We ran optB88-vdW//rev-vdW-DF2 on splitting of chemisorbed SiH2Cl into adsorbed SiH2 and a chlorine adatom on Si-terminated C54-type TiSi2(111) (remark: not checked against measurements) and found that its reaction energy with each species adsorbed separately is 0.05 eV.

When hydrogen interstitial (H_i) in a-In-Ga-Zn-O with In:Ga:Zn = 3:2:1 (174-atom sample no. 1) is calculated with HISS + transition-state theory with r2SCAN prefactors (remark: a learned potential made the glass; the activation energy is too high, to judge by measurements), the base-10 logarithm of the defect diffusivity in cm²/s at 100 °C in the +1 charge state is -20.2, the base-10 logarithm of the defect diffusivity in cm²/s at 200 °C in the +1 charge state is -16.4, the base-10 logarithm of the defect diffusivity in cm²/s at 300 °C in the +1 charge state is -13.8 and the base-10 logarithm of the defect diffusivity in cm²/s at 400 °C in the +1 charge state is -12.0.

We ran r2SCAN with half a core hole on an O atom (neighbours In at 2.11 Å (which has 6 O), In at 2.12 Å (5 O), In at 2.25 Å (5 O), In at 2.26 Å (6 O)) in amorphous In-Ga oxide (In:Ga = 3:1) (defect-free, quenched sample 1, 1 eV broadening, energy scale calibrated to ZnO's measured peak) (remark: such values missed their lab check; a learned potential made the glass) and found that its O K-edge onset energy (σ = 0.25 Mb) is 531.45 eV, its normalized first moment of the O K-edge XAS spectrum over 528–548 eV is 538.48 eV, its O K-edge XAS peak position (1st of 4 peaks) is 533.4 eV, its O K-edge NEXAFS peak energy (2nd peak out of 4) is 538.1 eV, its energy of the 3rd of 4 peaks in the O K-edge XAS spectrum is 541.7 eV and its oxygen K-edge absorption peak energy (4th of 4 peaks) is 546.7 eV.

We ran r2SCAN meta-GGA on an isolated Ca atom dissolved in sp²-bonded a-BN (charge 0, mean over cells' lowest sites) (remark: this method missed its lab check; the glass is a bond-switching model; the guest binds to a flaw of the glass in some cells) and found that its shortest Ca–X distance (X = any atom) is 2.34 Å.

When platinum at an interstitial site in β-Si3N4 (net spin 0 μB at charge +2 and 1 μB at charge +1) is calculated with r2SCAN meta-GGA (remark: the spin is unsure), the ΔQ (+2/+1) is 1.55 amu^½ Å and the largest single-atom relaxation between charge states +2 and +1 is 0.17 Å.

When Y,F-codoped polar orthorhombic HfO2 (Pca2₁) with Y on 6.25% of cation sites and F on 3.12% of anion sites (stress-free, one quasi-random Hf30Y2O62F2 cell, uniform polarization reversal through the tetragonal structure) is calculated with r2SCAN+rVV10 (remark: this method missed its lab check; the tetragonal structure is distorted; real films switch at far lower fields), the intrinsic E_c from the steepest slope of the path (forward) is 18.0 MV/cm and the intrinsic E_c from the steepest slope of the path (backward) is 16.9 MV/cm.

We ran ωB97M-V/C-PCM//B3LYP-D4 on the aqueous cleavage of the Si-N bond of Si(OSi(OH)3)(OH)2-NHSiH3 (a cluster model of nitride with silica on it) by HF with H3O⁺ (3 further explicit waters, etchant at 1 mol/L, its parts already together, associative path) (remark: this method missed its lab check) and found that its complexation free energy at 25 °C (reactant complex minus separated reactants) is 12.9 kJ/mol, its first transition-state free energy referenced to the reactants at infinite separation (silicon–fluorine bond formation, 25 °C) is 22.6 kJ/mol, its ΔG(INT) vs. separated reactants (adduct, 25 °C) is -24.9 kJ/mol, its ΔG‡(TS2) with respect to the separated reactants for Si–N bond scission at 25 °C is -4.6 kJ/mol and its Gibbs free energy change from the separated reactants to the product complex at 25 °C is -90.3 kJ/mol.

We ran r2SCAN on r2SCAN+rVV10 geometries on a Pt atom (bonded to 4 O) of gaseous bis(acetylacetonato)platinum (Pt(acac)2) (isolated molecule) and found that its Bader charge on Pt in the ground state is 0.94 e and its QTAIM charge of Pt in the presence of the core hole, including the hole's charge is 1.14 e.

When gaseous MoCl2 (name: molybdenum dichloride) is calculated with binary-encounter-Bethe (BEB) theory on Hartree-Fock orbitals with an ωB97M-V threshold (remark: not checked against measurements; Hartree-Fock's electronic state may differ from DFT's), the total cross section for ionization by electron impact at 10 eV is 0.0942 Å², the total cross section for ionization by electron impact at 12 eV is 0.371 Å², the total cross section for ionization by electron impact at 15 eV is 1.84 Å², the total cross section for ionization by electron impact at 20 eV is 4.68 Å², the total cross section for ionization by electron impact at 30 eV is 8.08 Å² and the total cross section for ionization by electron impact at 50 eV is 10.6 Å².

When Ir_W point defect in suspended monolayer 2H-WS2 is calculated with r2SCAN+rVV10, the favored charge state with the Fermi energy at the gap centre is 0.00 e.

When the reaction COH* → OH* + C* on Co/Si-terminated CoSi(100) is calculated with optB88-vdW//rev-vdW-DF2 (remark: not checked against measurements; the surface itself rearranges), the reaction energy with each species adsorbed separately is -0.51 eV.

When the reaction Si-N + HBr → Si-Br + H-N of one molecule with one Si-N bond in amorphous Si2N2O (at one 1.87 Å bond picked for a low product, with the attacked Si bonded to 1 O and 3 N, and the leaving N to 3 Si at angles of 89° and 153° to the bond) is calculated with r2SCAN+rVV10 (remark: this method missed its lab check on reaction energies; a learned potential made the glass), the ΔG_r (T = 25 °C, p_i = 1 bar for every gas) is -0.28 eV, the ΔG_r (T = 400 °C, p_i = 1 bar for every gas) is 0.33 eV and the ΔG_r (T = 900 °C, p_i = 1 bar for every gas) is 1.14 eV.

When Sn_i migration in zircon-type HfSiO4 (path: the lowest for long-range travel along one line, charge +4) is calculated with r2SCAN meta-GGA (remark: a rival form or path lies close; not checked against measurements), the volume of migration, defined as +∂E_m/∂p is 1.1 Å3, the rate of change of the diffusion barrier with equibiaxial tensile strain in the (001) plane is -186 meV/%, the (∂E_m/∂ε)_min over orientations, uniaxial stress along [100], tension positive is -157 meV/% and the upper limit over orientations of the slope of hopping barrier versus tensile strain, uniaxial loading along [100] is -19 meV/%.

We ran r2SCAN meta-GGA on polar orthorhombic (Pca21) ZrO2 with La on 6.25% of the cation sites, Ge on 3.12% of the cation sites and compensating vacancies on 1.56% of the O sites (stress-free, one quasi-random Zr29La2GeO63 cell, single domain, axis 1 the long one and 3 along the polarization as counted from fluorite) (remark: not checked against measurements) and found that its stiffness tensor element c11 is 313 GPa, its stiffness tensor element c22 is 364 GPa, its stiffness tensor element c33 is 367 GPa, its stiffness tensor element c23 is 127 GPa, its stiffness tensor element c13 is 107 GPa and its stiffness tensor element c12 is 124 GPa.

When the reactant complex of the gas-phase ligand exchange WOF4 + AlH3 → WH(O)F3 + AlH2F (singlet) is calculated with ωB97X-D3(BJ), the Al–F distance (bond formed in the reaction) is 3.38 Å and the Al-F MBO (bond formed on reaction) is 0.00.

When the etch step CH3Cl(g) → CH3 (on 1 O) + Cl (on 1 Hf) (CH3Cl breaking its C-Cl bond) on bare a-HfO2 (1.19 nm² cell) is calculated with rev-vdW-DF2//r2SCAN+rVV10 (remark: not checked against measurements; one patch of a glass that a learned potential made), the energy barrier from the adsorbed state is 1.29 eV, the relative energy of the transition state, with the separated reactants as zero is 0.36 eV and the E_a,rev is 1.87 eV.

We ran harmonic transition-state theory on r2SCAN+rVV10//rev-vdW-DF2 on the reaction CH3CH(CH2)CH3(a) → CH3C(CH2)CH3(a) + H(a) on Al-terminated γ-TiAl(110) (remark: the same calculation in rev-vdW-DF2 missed its lab check on barriers; the slab's lower magnetic state isn't used) and found that its lg(k_fwd/s⁻¹) at 200 °C is 4.6, its lg(k_fwd/s⁻¹) at 300 °C is 6.0, its lg(k_fwd/s⁻¹) at 400 °C is 7.0 and its log10 of the site-normalized backward rate constant in s⁻¹ at unit coverages, 300 °C is 2.5.

When an O atom (bonded to 1 In, 1 Ga and 1 Zn; 3.90 Å from the defect) at interstitial H (charge -1; as H on metal; nearest metals In at 1.9 Å, In at 1.9 Å, Zn at 2.9 Å, Ga at 3.1 Å and Zn at 3.7 Å) in amorphous InGaZnO4 (cooled at 270 K/ps) is calculated with r2SCAN meta-GGA (remark: such values missed their lab check; a learned potential made the glass; usually not the lowest form at this charge), the NQCC C_Q for ¹⁷O is 5.61 MHz and the EFG asymmetry parameter η is 0.39.

When the gas-phase reaction SiH3(NiPr2) → SiH2(NiPr2) + H is calculated with ωB97M(2)//PBE0-D3(BJ), the ΔH_diss(298 K) of the bond is 373.3 kJ/mol.

We ran r2SCAN meta-GGA on Mo (space group Im-3m) (in shear on (110) along [1-11], other stresses relaxed) and found that its true (Cauchy) shear stress when sheared by 18.8% is 16.4 GPa, its true (Cauchy) shear stress when sheared by 21% is 16.1 GPa and its true (Cauchy) shear stress when sheared by 24.5% is 14.8 GPa.

When the etch step (*Si)2(*SiH)GeH + F2(g) → (*Si)(*SiH)GeHF + *SiF (F2 breaking the Ge-Si back bond; Ge in place of the reacting Si atom) on (2×1)-reconstructed Si(100) carrying one H on every dimer atom (1.18 nm² cell) is calculated with r2SCAN+rVV10, the equilibrium length of the newly formed Ge-F bond in the optimized product structure is 1.75 Å and the equilibrium length of the newly formed Si-F bond in the optimized product structure is 1.63 Å.

When an O atom (neighbours In at 2.11 Å (which has 6 O), In at 2.11 Å (6 O), In at 2.14 Å (5 O); 3.44 Å from the defect) at interstitial H (charge -1; as H on metal; nearest metals In at 1.9 Å, In at 2.0 Å, Zn at 3.1 Å, Zn at 3.2 Å and In at 3.3 Å) in non-crystalline In–Ga–Zn oxide with [In]:[Ga]:[Zn] = 2:1:2 is calculated with LAK on r2SCAN geometries (remark: such values missed their lab check; a learned potential made the glass; the structure isn't a minimum in HSE06; usually not the lowest form at this charge), the NQCC C_Q for ¹⁷O is 4.38 MHz and the EFG asymmetry parameter η is 0.18.

When a complex of hydrogen at an interstitial site and an arsenic vacancy in CuAu-type GaInAs2 (an ordered alloy, in its lowest form at each charge) is calculated with HSE06 hybrid DFT (remark: not checked against measurements), the ε(+2/0) − E_VBM at ΔV/V = -1.5% (hydrostatic) is 0.288 eV, the ε(+2/0) − E_VBM at ΔV/V = +1.5% (hydrostatic) is 0.398 eV, the (+2/0) charge transition level above the VBM at -2% biaxial strain in the (001) plane is 0.147 eV, the (+2/0) charge transition level above the VBM at +2% biaxial strain in the (001) plane is 0.476 eV, the ε(+2/0) − E_VBM for the lowest-energy orientation under uniaxial stress along tetragonal [100] at -1% strain is 0.253 eV and the ε(+2/0) − E_VBM for the lowest-energy orientation under uniaxial stress along tetragonal [100] at +1% strain is 0.344 eV.

We ran r2SCAN ΔSCF on r2SCAN+rVV10 geometries on an F atom (bonded to C of the surface) of reacted ClF3 (split into CH3Cl (with CH3 from the slab, with no bond to the surface), CH3F (with CH3 from the slab, with no bond to the surface) and 2 × F (on Si)) on α-cristobalite SiO2(101) with 2.4 OSiMe3 and 2.4 OH per nm² (coverage 0.61 per nm²) (remark: not checked against measurements; one of several forms of this termination; other products may be lower) and found that its shift in fluorine 1s binding energy from the average for nonequivalent fluorine atoms bonded to chlorine in ClF3 vapor is -1.57 eV, its initial-state part of the F 1s shift (relative to F bonded to Cl in gaseous ClF3, the mean over its unlike such atoms) is -2.03 eV and its final-state (screening) part of the F 1s shift (relative to F bonded to Cl in gaseous ClF3, the mean over its unlike such atoms) is 0.46 eV.